Calculated properties

ZrIrSi (P6̄2m, hexagonal); r2SCAN meta-GGA; E_f -1.17 eV atom⁻¹